First-principles data

At the SCAN level, Al3Ga3As2PSb3 (space group P31c) (remark: doubtful: it includes the strain energy of another functional's geometry) shows an energy relative to the P31m ordering with 67% unlike pairs of 0.992 meV atom⁻¹.
When unstrained HfO2 (phase not stated) is measured, the band gap is 5.8 eV. At the revPBE level, tetragonal hafnium(IV) oxide (-3% biaxial (001) strain at constant perpendicular cell length) shows a calculated E_g of 4.8 eV.
At the PBE+D3(BJ) level, Al2Zn2S5 (space group P-3m1) shows a mean atomic volume of 17 Å³ per atom.
According to PBE, ScGeSbTe4 (space group I-4m2) (-0.75% (001) biaxial strain) has a relative change in the (001) interplanar spacing of 0.120 %.
According to PBEsol, AlIn2P2Sb (space group Imm2) (+1.5% (100) biaxial strain) has an E_strain of 4.497 meV atom⁻¹ and an average in-plane stress (tensile positive) of 1.790 GPa.
At the MACE-MPA-0 (machine-learned potential) level, Nb2Ta3Hf2C7 (space group I4mm) shows an elastic tensor component C44 of 185.3 GPa.
According to PBEsol+D3(BJ), cubic perovskite CsCdF3 (space group Pm-3m) has an electron band mass of 0.39 m_e.
At the vdW-DF-cx level, AlFeLa2O6 (space group P4/mmm) (remark: doubtful) shows a largest local magnetic moment (spin contribution) of 2.232 μ_B.
According to SCAN, ordered Al0.5Sc0.25In0.25N (space group P2/m) (+1.6% uniaxial deformation along [001]) has a calculated E_g^dir of 2.334 eV.
At the rev-vdW-DF2 level, Pb5C3Ge2 (space group P3m1) (under 3 GPa pressure) shows a change in cell volume of -5.068 %.
At the MACE-MPA-0 (machine-learned potential) level, Zn4PbSe5 (space group Imm2) shows a mean atomic volume of 26 Å³ per atom.
According to PBEsol, AlScGa4In2Se12 (space group P1) has a calculated E_g of 0.6 eV.